Computed values

Y$_{2}$Sc$_{3}$S$_{6}$ in C2/m was studied in r2SCAN, where its wavelength of the reflectance dip equals 520 nm and its reflectance at the dip equals 6 %.
ZrRuAl in Pnma was studied in r2SCAN, where its wavelength of the reflectance dip equals 610 nm and its reflectance at the dip equals 55 %.